Formula, Symmetry, Case, Method, "Near-Fermi-level density of states (DOS, window half-width ≈ 0.4 eV) [states/eV per atom]"
HfSc2N3, P-3m1, "P substituting for N (next to 3 Hf and 3 Sc), substitution level 1/12", DFT-HSE06, 0.150